Simulation summary

crystal  case  method  remark  result
Cu at the Σ3 (111)[1-10] symmetric tilt grain boundary in fcc Ir  most stable site, one solute atom per 0.77 nm²  r²SCAN  -  solute-to-nearest-Ir distance for the Cu solute 2.71 Å; QTAIM charge of the Cu solute 0.39 e; atomic volume of the Cu solute (Voronoi) 14.2 Å³
Cu segregant at the Ti-terminated Ir(111)/TiN(111) coincidence interface  lowest-energy site, one solute atom per 1.02 nm², 16:13 surface unit cell match, twist angle 13.9°, TiN strain 0.8% and 0.8%  r²SCAN  an idealized interface, with no sites tried inside the TiN  solute-to-nearest-Ir distance for the Cu solute 2.63 Å; QTAIM charge of the Cu solute 0.37 e; atomic magnetic moment of the Cu solute, Hirshfeld partitioning 0.00 μB; atomic volume of the Cu solute (Voronoi) 13.9 Å³